Compound & Case & Functional & Remark & Result \\
\hline
Ru(0001), with a quarter layer of O in hcp hollows (2×2) & surface Ru atom (bonded to H, O and 9 Ru, and to O of the adsorbate; 1.0 Å below the adsorbate-free surface's top heavy atom) beside the adsorbed product of the step H2O → OH* + H* (H2O dissociates at a bond to H), coverage 0.99 per nm² & r²SCAN+rVV10 & the product may have lower forms & Ru–H bond length 1.84 Å; Ru–O bond length 2.05 Å; min. Ru-Ru bond distance 2.58 Å; maximum bond distance r$_{max}$(Ru–Ru) 2.88 Å; Ru–O(ads) bond length 2.15 Å \\
clean RuAl(110) & surface Ru atom (bonded to H, 6 Al and 4 Ru, and to 2 C of the adsorbate; 0.2 Å above the adsorbate-free surface's top heavy atom) beside intact adsorbed acetylacetone (enol), coverage 1.00 per nm² & r²SCAN+rVV10 & - & Ru–H bond length 1.82 Å; length of the shortest ruthenium–aluminum bond 2.56 Å; max. Ru-Al bond distance 2.73 Å; min. Ru-Ru bond distance 2.95 Å; maximum bond distance r$_{max}$(Ru–Ru) 3.13 Å; minimum substrate–adsorbate bond length d(Ru–C) 2.30 Å \\